DFT results

formula, space group, case, theory, remark, result
CF₂Sc₂, P3̄m1, -, r2SCAN, doubtful, hole mass (harmonic mean over directions) 1.085 m_e
Rn, P6₃/mmc, -, r²SCAN+D3(BJ), -, hole mass (harmonic mean over directions) 1.279 m_e; shear modulus (Hill average) 1.97 GPa; Young's modulus (Hill average) 4.91 GPa; elastic constant C11 6.11 GPa; elastic constant C12 2.29 GPa
CaFeLiO₃, C2, -, PBEsol, doubtful: it relaxed to a cell whose proportions differ from the given one's by over 8%, hole mass (harmonic mean over directions) 3.109 m_e; largest spin moment on one atom 3.779 μB
B₂Ge₂H₁₂N₂, P2₁/c, -, LAK, doubtful, hole mass (harmonic mean over directions) 2.509 m_e
O₆Pb₂ScTa, P4/mbm, -, AM05, -, hole mass (harmonic mean over directions) 0.713 m_e
ullmannite-type BiIrSe, -, uniaxially strained by -1.6% along [111], MS1, -, hole mass (harmonic mean over directions) 0.334 m_e
K₂LiRb₃Sb₂, R3̄m, -, TASK, doubtful, hole mass (harmonic mean over directions) 1.812 m_e
tetragonal KNbO₃, -, sheared by +3.6% between the [110] and [001] axes, r2SCAN, doubtful, hole mass (harmonic mean over directions) 1.503 m_e
Ba₅Hf₄O₁₃, I4/mmm, uniaxially strained by +1% along [001], PBEsol, -, "hole mass (harmonic mean over directions) 1.576 m_e; energy relative to the unstrained cell 0.997 meV/atom; uniaxial stress, positive in tension 2.335 GPa"
H₂LaLuO₂S₂, Pm, -, LAK, doubtful, hole mass (harmonic mean over directions) 0.616 m_e
C₂₄H₁₄N₂O₂Se₂, P2₁/c, -, LDA, doubtful, hole mass (harmonic mean over directions) 2.525 m_e
cubic CaSiO3 perovskite, Pm-3m, -0.75% biaxial strain in the (001) plane, AM05, -, "hole mass (harmonic mean over directions) 0.875 m_e; energy relative to the unstrained cell 1.350 meV/atom; mean in-plane stress, positive in tension -3.083 GPa"